SrAs4O6Br2 in I4/mmm; HSE06+D3(BJ) (remark: doubtful); calculated band gap 0.5 eV
tetragonal CuCo4 in I4/m, with the lattice vectors of Ir4Cu; r2SCAN meta-GGA; calculated band gap 0.0 eV